Simulation summary

Within rev-vdW-DF2//r²SCAN+rVV10, WCl5 adsorbed on a full inhibitor layer of bis(dimethylamino)dimethylsilane (bound by SiMe2(NMe2)2 → SiC4H12N* + C2H6N*; 1.1 per nm²), less one molecule per cell, on clean TiN(100) surface (1.78 nm² cell) (remark: not checked against measurements; its electronic state is in doubt) is found to have a molecular adsorption energy (negative if bound) of -5.43 eV.

Within transition-state theory on rev-vdW-DF2//r²SCAN+rVV10, the reaction SiH3CH3(g) → SiH2CH3* + H* (dissociative adsorption; SiH2CH3 goes to the Si atom and H to the Ge atom) at the two atoms of one dimer (bare Si and bare Ge) on clean 2×1 surface of pseudomorphic Si0.5Ge0.5(001) with the Si in-plane lattice parameter (in-plane strain −2.0%) (2.36 nm² cell) (remark: r2SCAN+rVV10 missed its lab check on barriers; one random arrangement of the alloy) is found to have a log10 of the surface reaction rate constant in s⁻¹, starting from the adsorbed state, at 800 °C of 9.5 and a log10 of the surface reaction rate constant in s⁻¹, starting from the adsorbed state, at 1000 °C of 9.9.

Within ωB97X-D3(BJ), gaseous Ir(MeCp)(cod)⁻ (doublet, anion of: (1,5-cyclooctadiene)(methylcyclopentadienyl)iridium) (remark: the ion is at best metastable) is found to have an Ir partial atomic charge (Hirshfeld) of 0.18 e, a net Hirshfeld charge on the C₅H₄Me ligand of -0.54 e, a Hirshfeld charge on the 1,5-cyclooctadiene ligand of -0.64 e, a Hirshfeld atomic spin population of iridium of 0.57, a sum of Hirshfeld atomic spin populations over the methylcyclopentadienyl (MeCp) ligand of 0.27 and a Hirshfeld spin population on the 1,5-cyclooctadiene ligand of 0.17.

the reaction CO* → C* + O* on IrSi(011) was studied in non-spin-polarized r²SCAN+rVV10//rev-vdW-DF2 (remark: the same calculation in rev-vdW-DF2 missed its lab check; these minima needn't be the lowest), where its ETS − E_min, with min the local minimum just before the transition state equals 2.050 eV and its reverse activation energy relative to the adjacent product-side local minimum equals 0.316 eV.

the gas-phase reaction TiH4 + NH3 → TiH3(NH2) + H2 was studied in PBE0-D3(BJ) (remark: not checked against measurements), where its enthalpy change of the reaction at 298 K equals -130.0 kJ mol⁻¹ and its reaction entropy ΔSr (298 K, 1 bar) equals 7 J/(mol K).

Within HSE06, a hydrogen–fluorine defect pair (H(i)–F(O)) in monoclinic hafnium oxide (in its lowest form at each charge) (remark: not checked against measurements) is found to have a formation energy change ΔE_form at the VBM for defect charge -2 and a -1.5% hydrostatic change in cell volume of 135 meV, a formation energy change ΔE_form at the VBM for defect charge -2 and a +1.5% hydrostatic change in cell volume of -85 meV, a ΔE_form (-2% biaxial strain, (001) plane, q = -2, EF at VBM) of 478 meV, a ΔE_form (+2% biaxial strain, (001) plane, q = -2, EF at VBM) of -399 meV, a change in defect formation energy at -1% strain under uniaxial stress along [100], charge state -2, Fermi level at the VBM of 129 meV and a change in defect formation energy at +1% strain under uniaxial stress along [100], charge state -2, Fermi level at the VBM of -123 meV.

[Ta(C4H2O4)(OH)3(H2O)] in aqueous solution (octahedral, singlet, ligand bound by 2 carboxyl O; ligand, in any protonation state: maleate) was studied in ωB97M-V/SMD//B3LYP-D4 with 12 explicit outer waters, where its total intrinsic atomic orbital (IAO) charge on the outer waters equals 0.17 e.

Interstitial carbon (C(i)) in beta-silicon nitride (charge +3, Cs symmetry, local vibrational mode: the 2nd highest of 3) was studied in r²SCAN, where its Δω_harm (¹²C→¹³C at defect C) equals -29.1 cm^-1 and its Δω_harm (¹⁴N → ¹⁵N at an N site 1.42 Å from the defect C) equals -7.2 cm^-1.

the gas-phase reaction AlH2I → AlH + HI was studied in transition-state theory on CCSD(T)//ωB97M-V with Lindemann falloff (remark: the same calculation in ωB97M-V missed its lab check on main-group rates; the saddle lies below the separated products), where its log10 k (s⁻¹) at 300 °C in 100 Pa N2 equals -11.8.

the gas-phase ion-pair formation e⁻ + TaCl2(NH2) → TaCl2⁺ + NH2⁻ + e⁻ was studied in r²SCAN-D4//ωB97X-D3(BJ) (remark: not checked against measurements; a ground state's spin is unsure), where its thermochemical threshold at 0 K equals 11.55 eV.

Within PBEsol + Landauer transport, the Σ9 (114)[1-10] symmetric tilt grain boundary in CsCl-type IrAl (remark: the same calculation in r2SCAN missed its lab check on pure metals' clean boundaries) is found to have a RA of 7.15 fΩ m², a mean probability of electron backscattering at the interface of 70.4 % and a specific Landauer conductance (per unit area) of 0.09849 ×10¹⁵ S/m².

Within r²SCAN, a Zn atom (bonded to 4 O; 2.75 Å from the defect) at interstitial H (charge +1; as a hydroxyl; nearest metals Zn at 2.3 Å, Zn at 2.5 Å, In at 2.7 Å, Zn at 2.7 Å and In at 2.9 Å) in amorphous indium zinc oxide with an atomic In:Zn ratio of 1:1 (remark: not checked against measurements; a learned potential made the glass; includes a lasting rearrangement of the glass; without the cell's charged background, about 0.2 eV higher per unit of positive charge; with the core hole its sign may differ) is found to have an initial-state ΔBE(Zn 1s) vs. the Zn mean in the defect-free film of 0.16 eV and a defect-induced initial-state shift in the Zn 1s binding energy of the same atom of -0.02 eV.

Within LAK, Li2Ga (space group Cmcm) (r2SCAN structure, axes c < a < b) is found to have a resistivity–mean free path product for transport along a, constant-λ approximation of 16.4 ×10⁻¹⁶ Ω m², a resistivity–mean free path product for transport along b, constant-λ approximation of 20.5 ×10⁻¹⁶ Ω m², a (ρ₀λ)_c, constant mean free path of 11.7 ×10⁻¹⁶ Ω m² and a ρ0λ from the directionally averaged conductivity in the constant-mean-free-path approximation of 15.3 ×10⁻¹⁶ Ω m².

Within r²SCAN, the Σ25 (430)[001] symmetric tilt grain boundary in fluorite NiSi2 is found to have a minimum Ni–Ni separation of 2.84 Å, a minimum Ni–Si separation of 2.20 Å and a minimum Si–Si separation of 2.27 Å.

gas-phase Ir(CO)⁺ production via e⁻ + Ir(CO)2 → Ir(CO)⁺ + CO + 2e⁻ was studied in ωB97M-V//ωB97X-D3(BJ) (remark: not checked against measurements), where its thermochemical threshold at 0 K equals 10.38 eV.

Within r²SCAN+rVV10, HBr adsorbed on a freestanding MoS2 monolayer with one S vacancy per 16 top-layer S sites (coverage 0.72 per nm², intact) is found to have a surface distortion energy of 0.00 eV, a ΔE_def of the adsorbate of 0.01 eV, a ΔE_int of the deformed adsorbate and slab of -0.28 eV, a nonlocal correlation contribution to the adsorption energy (dispersion) of -0.16 eV, a ΔE_ZPE on adsorption of 0.02 eV and a highest harmonic wavenumber of the adsorbate of 2407 cm^-1.